Crystal; Symmetry; Functional; net spin moment [μB per atom]
O4SeTi; P212121; r²SCAN+rVV10; 0.00